{"compound": "Ti5NbSn2", "space_group": "I4/mmm", "method": "r²SCAN", "electrons per atom (filled shells, Sn 5p)": 3.2, "band centre from the Fermi level (filled shells, Sn 5p) [eV]": -3.16}
{"compound": "Zr4N", "space_group": "Cmce", "method": "r²SCAN", "electrons per atom (filled shells, Zr 4d)": 2.9, "band centre from the Fermi level (filled shells, Zr 4d) [eV]": -1.47, "electrons per atom (filled shells, N 2p)": 4.1, "band centre from the Fermi level (filled shells, N 2p) [eV]": -4.77}
{"compound": "LaRhZnGe2", "space_group": "I-4m2", "method": "r²SCAN", "electrons per atom (filled shells, Zn 3d)": 9.9, "band centre from the Fermi level (filled shells, Zn 3d) [eV]": -7.60, "electrons per atom (filled shells, Ge 4s)": 1.4, "band centre from the Fermi level (filled shells, Ge 4s) [eV]": -9.00, "electrons per atom (filled shells, Ge 4p)": 3.1, "band centre from the Fermi level (filled shells, Ge 4p) [eV]": -3.14}
{"compound": "BaCa8Mg4", "space_group": "I4/mmm", "method": "r²SCAN", "electrons per atom (filled shells, Ba 5p)": 6.0, "band centre from the Fermi level (filled shells, Ba 5p) [eV]": -14.54}